Relaxed structures from a DFT study of these cases:
- tetrakis(dimethylamido)hafnium adsorbed on a full inhibitor layer of ethanol (bound by EtOH → C2H5O* + H*; 5.1 per nm²) on bare C54-TiSi2(001)
- the reaction [C2H5O]* + Hf(NMe2)4 → NMe2* + [C2H5O]Hf(NMe2)3 (Hf(NMe2)4 = tetrakis(dimethylamido)hafnium) at a full inhibitor layer of ethanol (bound by EtOH → C2H5O* + H*; 5.1 per nm²) on bare C54-TiSi2(001)
- the reaction Hf(NMe2)4 → Hf(NMe2)3* + NMe2* (Hf(NMe2)4 = tetrakis(dimethylamido)hafnium) at a full inhibitor layer of ethanol (bound by EtOH → C2H5O* + H*; 5.1 per nm²) on bare C54-TiSi2(001)
- tetrakis(dimethylamido)hafnium adsorbed on a full inhibitor layer of ethanol (bound by EtOH → C2H5O* + H*; 5.1 per nm²), less one molecule per cell, on bare C54-TiSi2(001)
- the reaction Hf(NMe2)4 → Hf(NMe2)3* + NMe2* (Hf(NMe2)4 = tetrakis(dimethylamido)hafnium) at a full inhibitor layer of ethanol (bound by EtOH → C2H5O* + H*; 5.1 per nm²), less one molecule per cell, on bare C54-TiSi2(001)
- the reaction Hf(NMe2)4 → C8H23HfN4* + H* (by C-H scission; Hf(NMe2)4 = tetrakis(dimethylamido)hafnium) at a full inhibitor layer of ethanol (bound by EtOH → C2H5O* + H*; 5.1 per nm²), less one molecule per cell, on bare C54-TiSi2(001)
- the reaction [C2H5O]* + Hf(NMe2)4 → NMe2* + [C2H5O]Hf(NMe2)3 (Hf(NMe2)4 = tetrakis(dimethylamido)hafnium) at a full inhibitor layer of ethanol (bound by EtOH → C2H5O* + H*; 5.1 per nm²), less one molecule per cell, on bare C54-TiSi2(001)

They can include metastable forms and reference structures, such as a clean host or a free molecule. Learned potentials proposed many of the starting structures, and made any amorphous part.

A slab (C14H42O7Si64Ti32), relaxed in r2SCAN+rVV10 with the first 48 atoms held:
159
Lattice="12.5473 0 0 -1.763 12.492 0 0 0 25" pbc="T T F"
Si 4.962 0.254 6
Ti 2.242 0.781 6
Si 12.07 1.307 6
Si 9.447 1.816 6
Ti 6.727 2.342 6
Si 4.008 2.869 6
Si 1.384 3.377 6
Ti 11.212 3.904 6
Si 8.493 4.43 6
Si 5.869 4.939 6
Ti 3.15 5.465 6
Si 0.43 5.992 6
Si 10.354 6.5 6
Ti 7.634 7.027 6
Si 4.915 7.553 6
Si 2.292 8.062 6
Ti -0.428 8.588 6
Si 9.4 9.115 6
Si 6.776 9.623 6
Ti 4.057 10.15 6
Si 1.338 10.676 6
Si -1.286 11.184 6
Ti 8.542 11.711 6
Si 5.822 12.238 6
Ti 0 0 8.127
Si 9.828 0.527 8.127
Si 7.204 1.035 8.127
Ti 4.485 1.562 8.127
Si 1.765 2.088 8.127
Si 11.689 2.596 8.127
Ti 8.97 3.123 8.127
Si 6.25 3.65 8.127
Si 3.627 4.158 8.127
Ti 0.907 4.684 8.127
Si 10.735 5.211 8.127
Si 8.112 5.719 8.127
Ti 5.392 6.246 8.127
Si 2.673 6.773 8.127
Si 0.049 7.281 8.127
Ti 9.877 7.808 8.127
Si 7.158 8.334 8.127
Si 4.534 8.842 8.127
Ti 1.815 9.369 8.127
Si -0.905 9.896 8.127
Si 9.019 10.404 8.127
Ti 6.299 10.931 8.127
Si 3.58 11.457 8.127
Si 0.956 11.965 8.127
Si 0.942 1.032 10.243
Ti 10.78 1.55 10.239
Si -0.051 3.679 10.237
Si 0.918 8.295 10.237
Ti 6.307 0.012 10.266
Si 8.072 2.045 10.288
Si 5.382 2.576 10.32
Ti 2.683 3.126 10.253
Si 9.863 4.171 10.294
Ti 7.163 4.679 10.3
Si 4.467 5.191 10.268
Si 1.82 5.725 10.284
Si 8.934 6.743 10.265
Si 6.274 7.301 10.271
Ti 3.582 7.812 10.287
Si 10.808 8.861 10.289
Ti 8.113 9.341 10.256
Si 5.399 9.9 10.301
Si 2.671 10.509 10.318
Ti -0.003 10.942 10.32
Si 9.842 11.462 10.267
Si 7.231 11.976 10.287
Si 3.647 0.408 10.363
Ti 11.634 6.263 10.35
Si 11.432 0.243 12.325
Si 2.98 1.705 12.257
Si 10.442 2.882 12.33
Si -0.283 4.881 12.323
Si 6.781 6.194 12.332
Si 4.205 6.421 12.31
Si 8.721 7.964 12.323
Si 3.03 9.285 12.339
Si 0.47 9.414 12.285
Si 7.605 10.692 12.277
Si 6.055 1.307 12.447
Ti 0.487 2.382 12.351
Si 7.499 3.284 12.369
Si 2.213 4.379 12.399
Si 4.864 11.124 12.354
Ti 5.868 8.645 12.526
Ti 8.705 0.704 12.606
Ti 4.862 3.889 12.6
Ti 9.32 5.382 12.627
Ti 1.482 6.985 12.602
Si 11.247 7.626 12.594
Ti 10.284 10.126 12.583
Si -0.364 12.341 12.582
H 3.897 2.23 13.378
H 9.654 2.157 13.486
H 1.714 3.242 13.579
H 8.12 3.929 13.621
H 5.608 0.937 13.834
H -0.097 11.956 14.014
H 11.397 7.299 14.051
O 5.21 3.985 14.383
O 9.762 5.413 14.385
O 1.591 6.872 14.411
O 10.417 10.148 14.38
Ti 6.104 10.929 14.446
O 6.22 8.95 14.5
O 8.701 0.227 14.577
H 2.395 11.666 14.657
H 4.392 6.967 15.054
H 0.797 5.262 15.392
H 6.832 7.24 15.446
H 11.193 0.438 15.485
H 10.739 3.996 15.476
H 2.358 10.108 15.486
H 9.189 1.962 15.557
H 6.297 2.74 15.58
C 10.214 4.955 15.618
C 1.518 6.077 15.559
H 9.707 7.881 15.559
C 6.149 8.079 15.633
H -0.736 9.252 15.561
C 10.821 9.721 15.645
C 2.417 11.189 15.639
H 3.93 1.958 15.652
C 5.474 3.469 15.653
H 2.499 5.609 15.726
O 4.832 11.168 15.698
C 9.105 0.891 15.771
C 4.739 7.593 15.88
H 10.948 5.67 16.016
H 4.058 8.44 15.983
H 8.317 4.102 16.178
C 9.816 8.742 16.223
H 1.532 11.509 16.195
C 10.427 0.335 16.259
C 4.245 2.812 16.255
H 3.416 3.522 16.296
H 5.82 4.29 16.298
H 8.839 9.22 16.326
H 10.926 10.6 16.296
C 3.679 11.57 16.386
H 5.478 0.166 16.533
H 8.316 0.753 16.521
H 6.52 8.63 16.505
H 8.569 11.764 16.5
C 9.058 4.789 16.589
H 0.127 7.347 16.604
H 8.57 5.75 16.766
C 1.111 6.901 16.765
H 4.702 6.998 16.796
H 1.828 7.705 16.939
H 10.756 0.863 17.158
H 10.137 8.395 17.209
H 4.458 2.463 17.269
H 3.692 11.103 17.381
H 9.411 4.394 17.545
H 1.066 6.273 17.658

A slab (C14H43NO6Si64Ti32), relaxed in r2SCAN+rVV10 with the first 48 atoms held:
160
Lattice="12.5473 0 0 -1.763 12.492 0 0 0 30" pbc="T T F"
Si 4.962 0.254 6
Ti 2.242 0.781 6
Si 12.07 1.307 6
Si 9.447 1.816 6
Ti 6.727 2.342 6
Si 4.008 2.869 6
Si 1.384 3.377 6
Ti 11.212 3.904 6
Si 8.493 4.43 6
Si 5.869 4.939 6
Ti 3.15 5.465 6
Si 0.43 5.992 6
Si 10.354 6.5 6
Ti 7.634 7.027 6
Si 4.915 7.553 6
Si 2.292 8.062 6
Ti -0.428 8.588 6
Si 9.4 9.115 6
Si 6.776 9.623 6
Ti 4.057 10.15 6
Si 1.338 10.676 6
Si -1.286 11.184 6
Ti 8.542 11.711 6
Si 5.822 12.238 6
Ti 0 0 8.127
Si 9.828 0.527 8.127
Si 7.204 1.035 8.127
Ti 4.485 1.562 8.127
Si 1.765 2.088 8.127
Si 11.689 2.596 8.127
Ti 8.97 3.123 8.127
Si 6.25 3.65 8.127
Si 3.627 4.158 8.127
Ti 0.907 4.684 8.127
Si 10.735 5.211 8.127
Si 8.112 5.719 8.127
Ti 5.392 6.246 8.127
Si 2.673 6.773 8.127
Si 0.049 7.281 8.127
Ti 9.877 7.808 8.127
Si 7.158 8.334 8.127
Si 4.534 8.842 8.127
Ti 1.815 9.369 8.127
Si -0.905 9.896 8.127
Si 9.019 10.404 8.127
Ti 6.299 10.931 8.127
Si 3.58 11.457 8.127
Si 0.956 11.965 8.127
Ti 6.315 0.006 10.249
Si 0.942 1.018 10.216
Ti 10.797 1.529 10.241
Si -0.036 3.668 10.225
Si 0.925 8.293 10.234
Ti 8.117 9.334 10.248
Si 8.101 2.02 10.264
Si 5.389 2.571 10.315
Ti 2.684 3.137 10.333
Si 9.863 4.167 10.299
Ti 7.173 4.683 10.285
Si 4.472 5.218 10.254
Si 1.834 5.717 10.304
Si 8.944 6.735 10.268
Si 6.288 7.307 10.27
Ti 3.58 7.825 10.276
Si 10.807 8.843 10.288
Si 5.405 9.892 10.299
Si 2.671 10.521 10.307
Ti -0.003 10.936 10.308
Si 9.847 11.444 10.259
Si 7.239 11.955 10.288
Si 3.64 0.418 10.44
Ti 11.652 6.239 10.37
Si 11.397 0.193 12.324
Ti 0.427 2.313 12.276
Si 10.432 2.872 12.331
Si 7.575 3.265 12.311
Si -0.19 4.828 12.336
Si 6.735 6.169 12.322
Si 4.13 6.405 12.309
Si 8.688 7.953 12.322
Si 3.004 9.303 12.325
Si 0.432 9.413 12.268
Si 7.626 10.67 12.287
Si 4.856 11.125 12.342
Si 6.048 1.332 12.391
Si 2.954 1.718 12.372
Ti 5.025 3.967 12.532
Ti 5.871 8.642 12.527
Ti 8.664 0.694 12.6
Si 2.286 4.42 12.573
Ti 9.317 5.365 12.63
Ti 1.49 7.047 12.612
Si 11.217 7.594 12.574
Ti 10.3 10.108 12.583
Si -0.393 12.333 12.556
H 9.617 2.113 13.46
H 8.164 3.976 13.547
H 3.657 1.872 13.685
H 5.555 0.995 13.762
H 2.431 4.055 14.038
H 11.363 7.274 14.027
H -0.077 11.911 13.975
O 5.369 3.905 14.305
O 9.728 5.327 14.427
O 1.435 6.91 14.415
O 10.49 10.093 14.387
Ti 6.081 10.913 14.443
O 6.166 8.933 14.514
O 8.654 0.217 14.601
H 7.566 7.588 15.19
H -0.389 9.283 15.238
H 10.32 1.199 15.302
H 5.294 6.482 15.251
H 3.735 9.215 15.282
H 6.552 2.654 15.387
H 9.12 3.629 15.398
H 2.573 10.543 15.379
C 5.971 3.58 15.517
H 10.851 3.987 15.478
C 9.85 4.448 15.507
C -1.343 9.743 15.537
H 1.26 5.297 15.647
H -0.132 6.396 15.602
C 0.968 6.356 15.608
C 6.677 8.109 15.567
C 9.486 0.607 15.693
N 4.588 11.105 15.66
H 8.801 11.242 15.71
H 6.683 4.372 15.787
H 10.131 7.905 15.808
C 3.51 10.147 15.8
H 5.059 0.267 15.902
C 5.643 7.123 16.064
H -1.102 10.661 16.093
H 6.772 0.604 16.187
H 4.221 2.619 16.322
C 4.23 12.346 16.313
H 8.903 1.248 16.366
H 6.999 8.766 16.386
C 10.412 8.779 16.399
C 8.235 11.867 16.409
H 4.789 7.643 16.498
C 4.925 3.405 16.601
H 4.365 4.332 16.741
C 9.635 5.152 16.832
H 6.085 6.488 16.836
H 2.604 7.034 16.838
C 1.515 7.102 16.809
H 1.239 8.157 16.762
H 9.504 9.246 16.783
H 7.406 11.292 16.84
H 8.654 5.632 16.852
H 3.326 9.921 16.861
H 10.392 5.918 16.995
H 11.014 8.448 17.249
H 8.903 12.138 17.23
H 4.07 12.184 17.39
H 5.397 3.133 17.549
H 9.685 4.433 17.654
H 1.116 6.677 17.733
